Simulation summary

Mg4Ir2InGe in P-6m2 by r²SCAN -> field gradient Vzz (In) 28.9 ×10²¹ V/m², field gradient's asymmetry (In) 0.00, quadrupole coupling size (In) 539 MHz, highest NQR line (In) 89.8 MHz, field gradient Vzz (Ge) 16.6 ×10²¹ V/m², field gradient's asymmetry (Ge) 0.00